monoclinic HfO2 in P21/c, vacancy of Hf, charge +1, spin 1/2, about C1 symmetry, nucleus: Hf with 7 O at 2.04 to 2.22 Å, 2.22 Å from the atom with the most spin / HSE06 (remark: a lower, rearranged state exists; the state is in doubt; the isotropic part lacks core polarization) / ¹⁷⁷Hf HFC principal value Aii (lowest in magnitude): -10.5 MHz / hafnium-177 hyperfine interaction tensor eigenvalue with the middle absolute value: -10.7 MHz / ¹⁷⁷Hf principal hyperfine coupling constant (largest in magnitude): -12.7 MHz